Computed values

| compound | symmetry | system | functional | result |
|---|---|---|---|---|
| CrPdAgO4 | Imma | - | r²SCAN+U | largest phonon frequency in the Brillouin zone 610 cm-1; centroid of the phonon DOS 359 cm-1; Debye temperature from the first moment of the phonon density of states 689 K; largest gap in the phonon spectrum 0 cm-1; vibrational energy at 0 K 66.8 meV/atom; cv at 298 K 0.402 J g⁻¹ K⁻¹ |
| Ta2Sr3O8 | C2/c | at 600 K | r2SCAN | lattice contribution to the thermal conductivity 2.2 W m-1 K-1; κL (isotopically pure) 2.2 W m-1 K-1; κL at 100 nm grain size 1.8 W m-1 K-1; thermal diffusivity of the lattice 0.89 mm²/s; constant-volume heat capacity 2.53 MJ/(m³ K); anharmonic phonon line width in % of frequency (heat-capacity-weighted average) 5.3 |